Computed values

Compound, Space group, Case, Theory, Remark, Result
BiSbSeTe2, -, "Ge dopant on a Sb site in a sheet, 1 in 7", DFT (r2SCAN), -, a 4.245 angstrom; thickness d from the bottommost to the topmost atom 7.169 angstrom; avg. dopant–NN distance (6 neighbors) 2.952 angstrom; per-atom area change ΔA/A_0 -1.047 %
SrTa3O6, R3m, "Ba dopant on a Sr site, 1 in 5", DFT (r2SCAN), -, a 12.16 angstrom; c-axis lattice parameter 2.827 angstrom; avg. dopant–NN distance (8 neighbors) 2.703 angstrom; ΔV_atom/V_atom 0.499 %
Ti4Mn3Fe, P4/mmm, -, DFT (r2SCAN), doubtful, a 3.005 angstrom; c-axis lattice parameter 12.01 angstrom
NbVO5, Pmn2_1, "Hf dopant on a Nb site, 25% Hf", DFT (r2SCAN), -, a 3.723 angstrom; lattice parameter b 4.057 angstrom; avg. dopant–NN distance (6 neighbors) 2.056 angstrom; ΔV_atom/V_atom 1.556 %
AlSF, P3m1, -, HSE06+D3, -, a 3.606 angstrom; c-axis lattice parameter 5.133 angstrom; crystal density 2.241 g/cc; ⟨d_NN⟩ 1.859 angstrom; mean nearest-neighbour (NN) separation for aluminum 1.653 angstrom
L21 MnCo2Al, -, "Ru dopant on a Co site, 1 in 16", DFT (PBEsol), -, a 5.646 angstrom; avg. dopant–NN distance (8 neighbors) 2.491 angstrom; ΔV_atom/V_atom 1.126 %
ZrTiPd2Si4, Pm, "Ge dopant on a Si site (site 4 of 4), 12.5% Ge", DFT (r2SCAN), -, a 4.872 angstrom; lattice parameter b 3.700 angstrom; c-axis lattice parameter 7.054 angstrom; avg. dopant–NN distance (9 neighbors) 2.731 angstrom; ΔV_atom/V_atom 1.455 %
Rb2Co2NiS4, Fmmm, -, DFT (r2SCAN), -, a 5.770 angstrom; lattice parameter b 9.895 angstrom; c-axis lattice parameter 14.01 angstrom
TiMoAl4, I-4m2, "V substituting for Mo, 1 in 4", DFT (r2SCAN), -, a 3.899 angstrom; c-axis lattice parameter 24.03 angstrom; avg. dopant–NN distance (12 neighbors) 2.775 angstrom; ΔV_atom/V_atom -0.366 %
RhPdCuIn, F-43m, "Zn dopant on an In site, 12.5% Zn", DFT (r2SCAN), -, a 6.170 angstrom; avg. dopant–NN distance (8 neighbors) 2.600 angstrom; ΔV_atom/V_atom -1.383 %
Sc4ZnSeS2, P2/m, -, DFT (r2SCAN), -, a 6.575 angstrom; lattice parameter b 3.685 angstrom; c-axis lattice parameter 6.623 angstrom; crystal density 4.231 g/cc; ⟨d_NN⟩ 2.639 angstrom; mean bond length at the Zn site for 6-fold coordination 2.688 angstrom
Cd2ZnSSe2, P3m1, -, DFT (r2SCAN), -, a 4.157 angstrom; c-axis lattice parameter 10.25 angstrom
TiRhAl5, P4/mmm, "Co substituting for Rh, 1 in 4", DFT (r2SCAN), -, a 4.099 angstrom; c-axis lattice parameter 6.563 angstrom; avg. dopant–NN distance (8 neighbors) 2.411 angstrom; ΔV_atom/V_atom -1.371 %
CuSiO3, Pmma, "Cd dopant on a Cu site, 1 in 8", r2SCAN+rVV10, not the ground state, a 8.870 angstrom; lattice parameter b 2.842 angstrom; c-axis lattice parameter 4.561 angstrom; avg. dopant–NN distance (4 neighbors) 2.166 angstrom; ΔV_atom/V_atom 2.589 %
HfS3, P21/m, "Au substituting for S (site 1 of 3), 1 in 24", r2SCAN+D3(BJ), -, a 5.062 angstrom; lattice parameter b 3.588 angstrom; c-axis lattice parameter 9.002 angstrom; average distance from the dopant site to its nearest neighbor 2.353 angstrom; ΔV_atom/V_atom -0.708 %
BaZrO3, I4/mcm, "Br dopant on an O site (6-fold site), 1 in 24", DFT (r2SCAN), -, a 5.947 angstrom; c-axis lattice parameter 8.733 angstrom; avg. dopant–NN distance (2 neighbors) 2.570 angstrom; ΔV_atom/V_atom 3.866 %
YLuTa2O8, C2, "F dopant on an O site (site 4 of 4), 6.25% F", DFT (r2SCAN), -, a 6.904 angstrom; lattice parameter b 10.92 angstrom; c-axis lattice parameter 5.076 angstrom; average distance from the dopant site to its nearest neighbor 2.097 angstrom; ΔV_atom/V_atom 0.404 %
Ca2AlGeP, P-1, "Si dopant on an Al site, 1 in 6", DFT (r2SCAN), -, a 4.291 angstrom; lattice parameter b 6.490 angstrom; c-axis lattice parameter 8.523 angstrom; avg. dopant–NN distance (4 neighbors) 2.471 angstrom; ΔV_atom/V_atom -0.369 %
Y2RuFeSi2, P-4m2, "Ge dopant on a Si site, 1 in 8", DFT (r2SCAN), -, a 4.136 angstrom; c-axis lattice parameter 6.488 angstrom; avg. dopant–NN distance (4 neighbors) 2.471 angstrom; ΔV_atom/V_atom 0.455 %
orthorhombic perovskite ZnGeO3, -, -, DFT (r2SCAN), -, a 5.073 angstrom; lattice parameter b 7.314 angstrom; c-axis lattice parameter 4.992 angstrom
YCo2P2, P-3m1, -, DFT (r2SCAN), -, a 3.715 angstrom; c-axis lattice parameter 6.357 angstrom
Ba2SrCa, Cm, -, DFT (PBEsol), -, a 7.203 angstrom; lattice parameter b 4.165 angstrom; c-axis lattice parameter 13.96 angstrom
Ba2AuO2I, R-3m, -, hybrid DFT (HSE06), -, a 4.360 angstrom; c-axis lattice parameter 31.52 angstrom; crystal density 6.053 g/cc; ⟨d_NN⟩ 2.472 angstrom; min. internuclear distance 1.999 angstrom
Cd2Hg8S5Se5, P1, -, DFT (r2SCAN), -, a 4.284 angstrom; lattice parameter b 8.582 angstrom; c-axis lattice parameter 15.34 angstrom